Computed values

With SevenNet-l3i5+D3(BJ) (machine-learned potential), we obtain for Ca₃BaTe₄ (space group Cmmm) a G_VRH of 18.36 GPa, a Hill-averaged Young's modulus of 47.63 GPa, a ν_VRH of 0.297, an isotropic aggregate VP of 3.689 km s⁻¹, a transverse wave speed cT in a polycrystalline solid of 1.981 km s⁻¹ and a Debye temperature from elastic wave velocities of 203.1 K.